Formula  System  Method  Remark  E_ads (negative for stable adsorption) [eV]
SiMe3(OEt) adsorbed on amorphous SiO2 with 4.1 Si-CH3 per nm²  coverage 0.69 per nm², intact  HSE06-D3//r2SCAN+rVV10  not checked against measurements; one small patch, and a learned potential made the glass  -0.68
Mo(CO)6/Si(100)-(2×1) with OH and H on opposite ends of each dimer and every OH on the same side of the row  coverage 0.85 per nm², intact  ωB97M-V//r2SCAN+rVV10  not checked against measurements  -0.56